DFT results

tetragonal CoNiGe<sub>4</sub> in P4/mmm was studied in PBE, where its formation energy equals -0.16 eV per atom.
A freestanding sheet of ordered In<sub>0.5</sub>Ga<sub>0.5</sub>Se (parallel-stacked bilayer, Se on top of In) was studied in HSE06, where its calculated smallest direct gap equals 1.851 eV.